First-principles data

We ran HSE on the vacancy–Y complex (V$_{\mathrm{O}}$–Y$_{\mathrm{Zr}}$) in ordered Hf$_{0.5}$Zr$_{0.5}$O$_{2}$ (Pc) (on the O site with 1 Hf + 2 Zr neighbours at a mean 2.11 Å, net spin 0 μB at charge -1 and 1 μB at charge -2, in a metastable form at charge -1) (remark: one charge is never the lowest (negative U); the pair isn't bound at some charges; the host also self-traps holes; such energies were too low in their lab check) and found that its vertical emission energy for recombination of a valence band hole with the defect in charge state -2 is 4.43 eV. When antisite Si on the Hf sublattice in hafnon (HfSiO$_{4}$) (net spin 1 μB at charge -1 and 0 μB at charge -2) is calculated with DD-r2SCAN (remark: such values missed their lab check), the vertical transition energy for radiative electron capture, initial charge state -1 is 0.59 eV, the vertical electron photoionization energy of the defect in charge state -2 is 3.82 eV, the vertical emission energy for recombination of a valence band hole with the defect in charge state -2 is 4.76 eV and the optical ionization energy (vertical) for hole detrapping from charge -1 is 8.00 eV. When a Pd substitutional in diamond (C) (net spin 1 μB at charge +1 and 2 μB at charge 0) is calculated with HSE (remark: the spin is unsure; such energies were too low in their lab check), the vertical transition energy for radiative electron capture, initial charge state +1 is 2.83 eV, the vertical electron photoionization energy of the defect in charge state 0 is 3.31 eV, the vertical emission energy for recombination of a valence band hole with the defect in charge state 0 is 1.99 eV and the optical ionization energy (vertical) for hole detrapping from charge +1 is 2.47 eV. When interstitial N in wurtzite AlN (P6$_{3}$mc) (net spin 2 μB at charge +1 and 1 μB at charge 0) is calculated with HISS (remark: such values missed their lab check), the vertical transition energy for radiative electron capture, initial charge state +1 is 2.66 eV, the vertical electron photoionization energy of the defect in charge state 0 is 5.39 eV, the vertical emission energy for recombination of a valence band hole with the defect in charge state 0 is 1.23 eV and the optical ionization energy (vertical) for hole detrapping from charge +1 is 3.95 eV. When Ni at the Ti position in anatase TiO$_{2}$ (I4$_{1}$/amd) (net spin 2 μB at charge +2 and 1 μB at charge +1) is calculated with r²SCAN (remark: the same atoms are lower as another defect; one charge would lose its carrier to a band; such energies were too low in their lab check), the vertical transition energy for radiative electron capture, initial charge state +2 is 1.69 eV. We ran HSE on the vacancy–Mn complex (V$_{\mathrm{N}}$–Mn$_{\mathrm{Ga}}$) in hexagonal GaN (net spin 3 μB at charge +2 and 4 μB at charge +1) (remark: such energies were too low in their lab check) and found that its vertical transition energy for radiative electron capture, initial charge state +2 is 1.82 eV and its optical ionization energy (vertical) for hole detrapping from charge +2 is 1.39 eV. We ran HSE on Ag at the Ti position in antiferrodistortive SrTiO$_{3}$ (net spin 2 μB at charge -1 and 1 μB at charge -2) (remark: depends on the cell's size; may include a distortion of the host itself; such energies were too low in their lab check) and found that its vertical transition energy for radiative electron capture, initial charge state -1 is 0.79 eV, its vertical electron photoionization energy of the defect in charge state -2 is 2.83 eV, its vertical emission energy for recombination of a valence band hole with the defect in charge state -2 is 0.52 eV and its optical ionization energy (vertical) for hole detrapping from charge -1 is 2.56 eV. When interstitial O in hexagonal La2O3 (P-3m1) (net spin 1 μB at charge -1 and 0 μB at charge -2) is calculated with HSE (remark: one charge is never the lowest (negative U); such energies were too low in their lab check), the vertical transition energy for radiative electron capture, initial charge state -1 is 2.30 eV and the vertical electron photoionization energy of the defect in charge state -2 is 4.83 eV. We ran HISS on Be on Si's site in 3C-SiC (F-43m) (net spin 2 μB at charge 0 and 1 μB at charge -1) (remark: the spin is unsure; such values missed their lab check) and found that its vertical transition energy for radiative electron capture, initial charge state 0 is 1.31 eV, its vertical electron photoionization energy of the defect in charge state -1 is 2.61 eV, its vertical emission energy for recombination of a valence band hole with the defect in charge state -1 is 0.14 eV and its optical ionization energy (vertical) for hole detrapping from charge 0 is 1.44 eV. We ran r²SCAN on N on B's site in BN (F-43m) (net spin 1 μB at charge +1 and 0 μB at charge 0) (remark: such energies were too low in their lab check) and found that its vertical transition energy for radiative electron capture, initial charge state +1 is 1.76 eV, its vertical electron photoionization energy of the defect in charge state 0 is 3.58 eV, its vertical emission energy for recombination of a valence band hole with the defect in charge state 0 is 1.41 eV and its optical ionization energy (vertical) for hole detrapping from charge +1 is 3.24 eV. When the H–C complex (H$_{\mathrm{i}}$–C$_{\mathrm{N}}$) in beta-Si$_{3}$N$_{4}$ (P6$_{3}$/m) (on the N site with 3 Si neighbours at a mean 1.73 Å, net spin 0 μB at charge +2 and 1 μB at charge +1, in a metastable form at charge +1) is calculated with r²SCAN (remark: one charge is never the lowest (negative U); the pair isn't bound at some charges; one charge would lose its carrier to a band; such energies were too low in their lab check), the vertical transition energy for radiative electron capture, initial charge state +2 is 2.16 eV and the optical ionization energy (vertical) for hole detrapping from charge +2 is 2.83 eV. We ran HISS on Se on O's site in beta-Ga2O3 (C2/m) (on the O site with 4 Ga neighbours at a mean 2.01 Å, net spin 1 μB at charge +5 and 0 μB at charge +4) (remark: it has rearranged away from the named sites; one charge is never the lowest (negative U); an unsure charge correction; such values missed their lab check) and found that its vertical transition energy for radiative electron capture, initial charge state +5 is 2.75 eV. When the Sn–F complex (Sn$_{\mathrm{Si}}$–F$_{\mathrm{O}}$) in α-quartz SiO$_{2}$ (P3$_{2}$21) (net spin 1 μB at charge 0 and 0 μB at charge -1, in a metastable form at charge -1) is calculated with DD-r2SCAN (remark: it has rearranged away from the named sites; such values missed their lab check), the vertical transition energy for radiative electron capture, initial charge state 0 is 2.74 eV, the vertical electron photoionization energy of the defect in charge state -1 is 5.54 eV, the vertical emission energy for recombination of a valence band hole with the defect in charge state -1 is 5.04 eV and the optical ionization energy (vertical) for hole detrapping from charge 0 is 7.84 eV. We ran HSE on the vacancy–Si complex (V$_{\mathrm{O}}$–Si$_{\mathrm{Hf}}$) in m-HfO$_{2}$ (on the O site with 3 Hf neighbours at a mean 2.08 Å, net spin 0 μB at charge +2 and 1 μB at charge +1) (remark: one charge is never the lowest (negative U); such energies were too low in their lab check) and found that its vertical transition energy for radiative electron capture, initial charge state +2 is 0.16 eV and its vertical electron photoionization energy of the defect in charge state +1 is 2.88 eV. We ran HISS on C on O's site in bixbyite In2O3 (Ia-3) (net spin 1 μB at charge +3 and 0 μB at charge +2) (remark: it has rearranged away from the named sites; a lower state was found; one charge is never the lowest (negative U); such values missed their lab check) and found that its vertical transition energy for radiative electron capture, initial charge state +3 is 0.35 eV and its vertical electron photoionization energy of the defect in charge state +2 is 2.59 eV. When interstitial Zr in monoclinic ZrO2 (P21/c) (net spin 1 μB at charge +1 and 0 μB at charge 0) is calculated with HSE (remark: the host also self-traps holes; such energies were too low in their lab check), the vertical emission energy for recombination of a valence band hole with the defect in charge state 0 is 3.93 eV and the optical ionization energy (vertical) for hole detrapping from charge +1 is 5.13 eV. When Nb at the Mg position in MgO (Fm$\bar{3}$m) (net spin 0 μB at charge +3 and 1 μB at charge +2) is calculated with r²SCAN (remark: such energies were too low in their lab check), the vertical transition energy for radiative electron capture, initial charge state +3 is 2.50 eV, the vertical electron photoionization energy of the defect in charge state +2 is 4.90 eV, the vertical emission energy for recombination of a valence band hole with the defect in charge state +2 is 0.79 eV and the optical ionization energy (vertical) for hole detrapping from charge +3 is 3.19 eV. We ran DD-r2SCAN on Zn on Y's site in cubic Y2O3 (Ia-3) (on the Y site with 6 O neighbours at a mean 2.28 Å, net spin 2 μB at charge +1 and 1 μB at charge 0) (remark: the same atoms are lower as another defect; such values missed their lab check) and found that its vertical transition energy for radiative electron capture, initial charge state +1 is 3.89 eV and its vertical electron photoionization energy of the defect in charge state 0 is 6.43 eV. We ran HISS on C on Si's site next to interstitial Na in diamond cubic Si (Fd-3m) (net spin 1 μB at charge 0 and 0 μB at charge -1) (remark: one charge is never the lowest (negative U); the pair isn't bound at some charges; such values missed their lab check) and found that its vertical transition energy for radiative electron capture, initial charge state 0 is 0.17 eV, its vertical electron photoionization energy of the defect in charge state -1 is 0.61 eV, its vertical emission energy for recombination of a valence band hole with the defect in charge state -1 is 0.81 eV and its optical ionization energy (vertical) for hole detrapping from charge 0 is 1.25 eV. When the O–H complex (O$_{\mathrm{i}}$–H$_{\mathrm{i}}$) in zincblende Si$_{0.5}$Ge$_{0.5}$ (an ordered alloy, net spin 1 μB at charge 0 and 0 μB at charge -1) is calculated with DD-r2SCAN (remark: one charge is never the lowest (negative U); such values missed their lab check), the vertical transition energy for radiative electron capture, initial charge state 0 is 0.18 eV and the optical ionization energy (vertical) for hole detrapping from charge 0 is 0.92 eV. When Cr at the Ge position in argutite (GeO$_{2}$) (net spin 2 μB at charge 0 and 3 μB at charge -1) is calculated with HSE (remark: such energies were too low in their lab check), the vertical transition energy for radiative electron capture, initial charge state 0 is 1.35 eV, the vertical electron photoionization energy of the defect in charge state -1 is 3.09 eV, the vertical emission energy for recombination of a valence band hole with the defect in charge state -1 is 0.68 eV and the optical ionization energy (vertical) for hole detrapping from charge 0 is 2.42 eV. We ran r²SCAN on O at the F position in CaF$_{2}$ (Fm$\bar{3}$m) (net spin 0 μB at charge +1 and 1 μB at charge 0) (remark: such energies were too low in their lab check) and found that its vertical transition energy for radiative electron capture, initial charge state +1 is 1.88 eV and its optical ionization energy (vertical) for hole detrapping from charge +1 is 6.15 eV. We ran HISS on the vacancy–Ga complex (V$_{\mathrm{As}}$–Ga$_{\mathrm{As}}$) in zincblende GaAs (F$\bar{4}$3m) (net spin 1 μB at charge 0 and 0 μB at charge -1, in a metastable form at charge -1) (remark: such values missed their lab check) and found that its vertical transition energy for radiative electron capture, initial charge state 0 is 0.75 eV, its vertical electron photoionization energy of the defect in charge state -1 is 1.28 eV, its vertical emission energy for recombination of a valence band hole with the defect in charge state -1 is 0.43 eV and its optical ionization energy (vertical) for hole detrapping from charge 0 is 0.97 eV. We ran HISS on Pd at the Sn position in rutile SnO$_{2}$ (P4$_{2}$/mnm) (net spin 1 μB at charge +1 and 0 μB at charge 0) (remark: such values missed their lab check) and found that its vertical transition energy for radiative electron capture, initial charge state +1 is 2.05 eV and its optical ionization energy (vertical) for hole detrapping from charge +1 is 2.00 eV.